Simulation summary

Y6BiTe5 (No. 12) / r2SCAN+rVV10 / volume per atom 29.3 Å³/atom
KNaO (No. 129) / r²SCAN / number of 3p electrons per potassium atom in filled states 6.0 / potassium 3p band centre (filled states only, valence band top at zero) -13.52 eV / number of 2p electrons per oxygen atom in filled states 5.4 / oxygen 2p band centre (filled states only, valence band top at zero) -0.46 eV
ZrTaRu2 (Fm-3m) / r²SCAN / E_f -0.52 eV per atom
K2AgCeBr6 (No. 14) / r2SCAN+U / energy separation between the spin-up and spin-down valence band maxima 0.68 eV / energy of the other spin channel's band edge above the conduction band minimum 0.84 eV
In2Po5 (No. 12) / HSE06 / theoretical smallest direct band-gap energy Eg,dir 0.94 eV / theoretical band gap including spin-orbit coupling 0.00 eV
LaAs3O9 (No. 20) / r²SCAN / pressure derivative of the band gap 30.6 meV/GPa / theoretical slope of Eg versus the natural logarithm of volume -1.74 eV / theoretical volume deformation potential of the minimum direct band gap -1.75 eV / inverse volume compressibility 57.1 GPa
PrCo3Ga2 (No. 191) / r²SCAN / bulk modulus 118 GPa
As10Te3 (No. 166) / r2SCAN+rVV10 / DOS at EF with SOC 0.09 per eV per atom
ScCrTeO6 (No. 163) / HSE06 / theoretical band-gap energy 4.12 eV
YAu4Sn (No. 191) / r²SCAN / minimum Au–Au interatomic distance 2.75 Å / nearest-neighbour bond length d(Y–Au) 3.16 Å / nearest-neighbour bond length d(Y–Sn) 3.17 Å
SrYAlS4 (P21/m) / r²SCAN / E_f -2.02 eV per atom
BaMgPF (No. 129) / r²SCAN / bulk modulus 52 GPa
Ba4MnSn3O12 (No. 229) / r2SCAN+U / nearest-neighbour bond length d(Mn–O) 1.97 Å / nearest-neighbour bond length d(Sn–O) 2.04 Å / nearest-neighbour bond length d(Ba–O) 2.88 Å
ScMg2Co (No. 99) / r²SCAN / magnetic moment per atom 0.14 μ_B/atom
Sc2Zn2Ga (No. 65) / r²SCAN / single-crystal elastic constant C11 178 GPa / single-crystal elastic constant C12 57.2 GPa / single-crystal elastic constant C13 51.7 GPa / single-crystal elastic constant C22 147 GPa / single-crystal elastic constant C23 58.7 GPa / single-crystal elastic constant C33 113 GPa
Sr2TlSi2 (Cmmm) / r²SCAN / E_f -0.47 eV per atom